Simulation summary

1. AlN, tin substituting for aluminum, 1 in 24: vdW-DF-cx (remark: doubtful: it includes the strain energy of another functional's geometry) substitution energy 5.7 eV